{"compound": "wurtzite ZnO", "space_group": "P63mc", "system": "complex formed by a sodium-for-zinc substitution and a silver-for-zinc substitution, charge 0, spin 1, about Cs symmetry, nucleus: Zn with 4 O at 1.95 to 2.02 Å, 3.25 Å from the atom with the most spin, mean of 2 alike", "method": "HSE", "remark": "the isotropic part lacks core polarization", "principal component of A(⁶⁷Zn) with the smallest absolute value [MHz]": -3.67, "⁶⁷Zn HFC tensor eigenvalue of intermediate magnitude [MHz]": -4.91, "largest-magnitude principal value of the ⁶⁷Zn hyperfine tensor [MHz]": -5.23}
{"compound": "zinc-blende GaP", "space_group": "F-43m", "system": "Cd on Ga's site next to Zn on Ga's site, charge -1, spin 1/2, about Cs symmetry, nucleus: Zn with 4 P at 2.34 to 2.39 Å, part of the defect, 2.36 Å from the atom with the most spin", "method": "HSE", "remark": "the isotropic part lacks core polarization", "principal component of A(⁶⁷Zn) with the smallest absolute value [MHz]": -10.5, "⁶⁷Zn HFC tensor eigenvalue of intermediate magnitude [MHz]": -18.0, "largest-magnitude principal value of the ⁶⁷Zn hyperfine tensor [MHz]": -21.2}